Calculated properties

Task: estimate the r²SCAN+rVV10 result for the (130) surface of BaLa2Te4 (Cmcm) (ending in BaTe over 2 Te).
Answer: tensile surface stress averaged over directions 0.5 N/m

Task: estimate the DFT (r2SCAN) result for the (111) orthorhombic B2Ir2Y surface (Fddd, No. 70) (terminated by Y over B).
Answer: tensile surface stress averaged over directions 0.8 N/m

Task: estimate the DFT (r2SCAN) result for the (103) ThCr2Si2-type Co2Si2Sr surface (I4/mmm, No. 139) (terminated by Co over Si).
Answer: tensile surface stress averaged over directions 0.0 N/m

Task: estimate the DFT (r2SCAN) result for the (001) surface of Pt6B (C2/c) (ending in 3 Pt over B).
Answer: tensile surface stress averaged over directions 6.0 N/m

Q: What does DFT (r2SCAN) give for the (10-10) hexagonal In2Pt3 surface (P6_3/mmc, No. 194) (terminated by Pt2In3 over 4 Pt)?
A: The tensile surface stress averaged over directions is 0.0 N/m.

Q: What does DFT (r2SCAN) give for the (021) surface of Mn3B (Cmcm) (ending in Mn over MnB)?
A: The tensile surface stress averaged over directions is 0.8 N/m.

Q: What does DFT (r2SCAN) give for the (110) tetragonal GeSe8V4 surface (I-4m2, No. 119) (terminated by 2 Se over 2 Se and 2 V)?
A: The tensile surface stress averaged over directions is 0.3 N/m.

Q: What does DFT (r2SCAN) give for the (100) orthorhombic BaLaSi2 surface (Cmcm, No. 63) (terminated by BaLaSi2 over BaLaSi2)?
A: The tensile surface stress averaged over directions is 0.7 N/m.

Q: What does DFT (r2SCAN) give for the (010) surface of Zn3SeS2 (Cc) (ending in Zn2SeS over Zn2S2)?
A: The tensile surface stress averaged over directions is 0.3 N/m.

Task: estimate the r²SCAN+rVV10 result for a (001)-oriented surface of orthorhombic TlPbI3 (thallium lead iodide) (Cmcm, No. 63) (terminated by half a layer of TlI over I).
Answer: tensile surface stress averaged over directions -0.1 N/m

Q: What does DFT (r2SCAN) give for the (001) orthorhombic BaNiSi2 surface (Pmmn, No. 59) (terminated by Ba over 2 Si)?
A: The tensile surface stress averaged over directions is 0.6 N/m.

Q: What does r²SCAN+rVV10 give for the (102) tetragonal MnSb2Sr surface (P4/nmm, No. 129) (terminated by MnSb over Sr)?
A: The tensile surface stress averaged over directions is 0.3 N/m.